We ran r2SCAN+rVV10 on the reaction AlMe3 → AlMe2* + Me* (dissociative adsorption) on bare α-Al2O3(0001) (1.37 nm² cell) (remark: not checked against measurements; the path is probably at a poor site) and found that its E_rxn of the product vs. separated reactants is -2.88 eV.